Computed values

formula  system  functional  max. Mo-O bond length (adsorbate) [Å]
MoO(acac)/Mo(110)  acac: acetylacetonate  rev-vdW-DF2  2.07